DFT results

crystal & symmetry & case & method & mean linear thermal expansion coefficient from 300 to 2400 K by molecular dynamics with a DFT-corrected potential [ppm/°C] \\
\hline
Sr2CeZrO6 & P21/c & temperature: 2400 & PET-OMat corrected by r²SCAN+U & 12.9 \\